Simulation summary

C20H12F2N4O4 (space group C2/c), +1.5% biaxial strain in the (100) plane, other dimensions held
functional: rVV10
elastic strain energy: 0.477 meV per atom
mean in-plane stress σ_∥ (positive = tensile): 0.487 GPa